According to HSE06 ΔSCF on r2SCAN+rVV10 geometries, an N atom (bonded to 2 C and Si, and to Al of the surface) of intact adsorbed SiH(NMe2)3 on amorphous Al2O3 surface at a coverage of 7.2 F atoms per nm² (coverage 0.90 per nm²) (remark: its lab check passed, but had no case like this; one small patch, and a learned potential made the glass; the surface is metastable, as it has a lower form) has a core-level N 1s binding energy (from the vacuum level of the adsorbate-free surface, calibrated to one measured line) of 406.10 eV.

According to HSE06 ΔSCF on r2SCAN+rVV10 geometries, a surface N atom (bonded to 2 H, and to C of the adsorbate; accepting an H bond from N; 1.5 Å above the adsorbate-free surface's top heavy atom) beside reacted butanal (turned into C4H10NO (with NH2 from the slab, on Si)) on β-Si3N4 (0001) with surface densities of 6.0 nm⁻² for NH2 and 6.0 nm⁻² for NH (coverage 0.67 per nm²) (remark: its lab check passed, but had no case like this; other products may be lower) has a core-level N 1s binding energy (from the vacuum level of the adsorbate-free surface, calibrated to one measured line) of 403.58 eV and a core-level N 1s binding-energy shift (relative to the substrate's own line) of 3.14 eV.

At the PBEsol ΔSCF on r2SCAN+rVV10 geometries level, an N atom (in C10H29N4Ta; bonded to 2 C and Ta) of reacted Ta(NtBu)(NMe2)3 (turned into C10H29N4Ta (with H2 from the slab, on O)) on SiO2(101) (α-cristobalite, single SiOH: 4.9 nm⁻²) (coverage 0.61 per nm²) (remark: its lab check passed, but had no case like this; other products may be lower) shows a core-level N 1s binding energy (from the vacuum level of the adsorbate-free surface, calibrated to one measured line) of 404.16 eV.

According to r2SCAN ΔSCF on r2SCAN+rVV10 geometries, an N atom (bonded to 2 C and Si, and to Ti of the surface; one of 2 alike) of intact adsorbed SiMe2(NMe2)2 on pristine TiN (100) facet (coverage 0.86 per nm²) (remark: its lab check passed, but had no case like this; the hole is probably overscreened in this small cell) has a core-level N 1s binding energy (from the Fermi level, calibrated to one measured line) of 400.86 eV, a core-level N 1s binding-energy shift (relative to the substrate's own line) of 3.64 eV and a final-state (screening) part of the N 1s shift (relative to the substrate's own line) of 1.70 eV.

According to LAK ΔSCF on r2SCAN geometries, the mean line of the regular N atoms inside the electrode in a stack of amorphous HfO2 between TiN(001) electrodes with 5.2 more O per nm² (remark: one small model of the interface; the stack has a lower, rebuilt form) has a core-level N 1s binding energy (from the Fermi level, calibrated to one measured line) of 397.24 eV.

According to PBEsol ΔSCF on r2SCAN+rVV10 geometries, an N atom (bonded to H, C and N, and to Ru of the surface) of intact adsorbed 1,2,4-triazole on pristine ruthenium (0001) substrate (coverage 0.99 per nm²) (remark: its lab check passed, but had no case like this) has a core-level N 1s binding energy (from the Fermi level, calibrated to one measured line) of 400.72 eV.

According to PBEsol ΔSCF on r2SCAN+rVV10 geometries, an N atom (bonded to 3 F, and to Ni of the surface) of intact adsorbed NF3 on bare NiSi(010), in the setting Pnma, whose b is the shortest axis (coverage 0.89 per nm²) (remark: its lab check passed, but had no case like this; the thin slab distorts; the surface is metastable, as it has a lower form; at best metastable, as a reacted form is lower) has a core-level N 1s binding energy (from the Fermi level, calibrated to one measured line) of 405.17 eV.

At the PBEsol ΔSCF on r2SCAN+rVV10 geometries level, an N atom (bonded to N and 2 C, and to Cu of the surface) of intact adsorbed Me2NNH2 on bare Cu(111) (coverage 1.14 per nm²) (remark: its lab check passed, but had no case like this; the hole is probably overscreened in this small cell) shows a core-level N 1s binding energy (from the Fermi level, calibrated to one measured line) of 401.16 eV.

According to HSE06 ΔSCF on r2SCAN+rVV10 geometries, an N atom (bonded to 2 C and Hf; accepting an H bond from O) of intact adsorbed Hf(NEtMe)4 on OH-terminated m-HfO2(-111) (terminal OH: 2.3 nm⁻², bridging OH: 2.3 nm⁻²) (coverage 0.76 per nm²) (remark: its lab check passed, but had no case like this) has a core-level N 1s binding energy (from the vacuum level of the adsorbate-free surface, calibrated to one measured line) of 402.61 eV.

At the RPBE ΔSCF on r2SCAN+rVV10 geometries level, an N atom (bonded to 5 Mo of the surface) of reacted NF3 (split into N (on Mo) and 3 × F (on Mo)) on p(2×1)-O/Mo(110) (0.5 ML, threefold hollow) (coverage 0.89 per nm²) (remark: its lab check passed, but had no case like this; other products may be lower) shows a core-level N 1s binding energy (from the Fermi level, calibrated to one measured line) of 397.43 eV.

At the r2SCAN ΔSCF on r2SCAN+rVV10 geometries level, an N atom (in NH2; bonded to 2 H, and to 2 Ir of the surface; one of 2 alike) of the adsorbed product of the step N2H4 → NH2* + NH2* (N2H4 dissociates at its N-N bond) on pristine iridium (111) substrate (coverage 0.98 per nm²) (remark: the product may have lower forms) shows a core-level N 1s binding energy (from the Fermi level, calibrated to one measured line) of 398.59 eV.

According to HSE06 ΔSCF on r2SCAN+rVV10 geometries, an N atom (bonded to 2 C and Si; one of 4 alike) of gaseous tetrakis(dimethylamino)silane (Si(NMe2)4) (isolated molecule) has a core-level N 1s binding energy (from the vacuum level, calibrated to one measured line) of 403.59 eV and a core-level N 1s binding-energy shift (relative to N bonded to 3 H in gaseous NH3) of -1.93 eV.

At the r2SCAN ΔSCF on r2SCAN+rVV10 geometries level, an N atom (bonded to 2 C, and to Al of the surface) of intact adsorbed pyridine on pristine aluminum (111) substrate (coverage 0.91 per nm²) (remark: its lab check passed, but had no case like this) shows a core-level N 1s binding energy (from the Fermi level, calibrated to one measured line) of 399.40 eV.

According to HSE06 ΔSCF on r2SCAN+rVV10 geometries, an N atom (bonded to H and 2 C) of gaseous pyrrolidine (isolated molecule) has a core-level N 1s binding energy (from the vacuum level, calibrated to one measured line) of 404.58 eV and a core-level N 1s binding-energy shift (relative to N bonded to 3 H in gaseous NH3) of -0.94 eV.

According to PBEsol ΔSCF on r2SCAN+rVV10 geometries, an N atom (bonded to 2 C and Ti; N-C 1.43 to 1.44 Å, N-Ti 1.95 Å) of intact adsorbed Ti(NMe2)4 on bare RuAl(110) (coverage 1.00 per nm²) (remark: its lab check passed, but had no case like this) has a core-level N 1s binding energy (from the Fermi level, calibrated to one measured line) of 398.31 eV.

At the r2SCAN ΔSCF on r2SCAN+rVV10 geometries level, an N atom (in a molecule with no bond to the surface; bonded to H and 2 Si; accepting an H bond from O, donating an H bond to O) of intact adsorbed SiMe3(NHSiMe3) on amorphous InGaZnO4 surface at a coverage of 6.9 OH per nm² (coverage 0.86 per nm²) (remark: its lab check passed, but had no case like this; one small patch, and a learned potential made the glass; the surface is metastable, as it has a lower form) shows a core-level N 1s binding energy (from the vacuum level of the adsorbate-free surface, calibrated to one measured line) of 402.56 eV.